- Cu16Mg6Si7 (Fm-3m): r²SCAN (remark: −0.60 eV on another face) meta-GGA (r2SCAN) adsorption energy for *H -0.36 eV